DFT results

A surface Ga atom (bonded to 4 O, and to F of the adsorbate; 0.9 Å below the adsorbate-free surface's top heavy atom) beside reacted XeF2 (split into Xe (on Zn) and 2 × F (on Ga)) on bare a-InGaZnO₄ (adsorption density 0.86 nm⁻²) was studied in r²SCAN ΔSCF on r²SCAN+rVV10 geometries (remark: its lab check passed, but had no case like this; one small patch, and a learned potential made the glass; its calibration, in a metal, may not carry over; other products may be lower), where its binding energy E_b of the gallium 2p3/2 level with respect to the vacuum level of the surface without adsorbates (calibrated to one measured line) equals 1123.77 eV.
Within HSE06 ΔSCF on r²SCAN+rVV10 geometries, a surface Ga atom (bonded to O and 3 N; 1.7 Å below the surface's top heavy atom; one of 6 alike) of GaN(10-10), with one OH on each top Ga and one H on each top N (remark: its lab check passed, but had no case like this; its calibration, in a metal, may not carry over) is found to have an E_B(Ga 2p3/2) (E_vac = 0, calibrated to one experimental line) of 1122.35 eV.
Within r²SCAN ΔSCF on r²SCAN+rVV10 geometries, a surface Ga atom (bonded to 3 O, and to O of the adsorbate; 0.2 Å below the adsorbate-free surface's top heavy atom) beside reacted acetylacetone (enol) (split into C5H7O2 (on Ga) and H (on O)) on adsorbate-free β-Ga₂O₃(010) (adsorption density 0.73 nm⁻²) (remark: its lab check passed, but had no case like this; the surface is metastable, as it has a lower form; its calibration, in a metal, may not carry over; other products may be lower) is found to have a binding energy E_b of the gallium 2p3/2 level with respect to the vacuum level of the surface without adsorbates (calibrated to one measured line) of 1122.98 eV.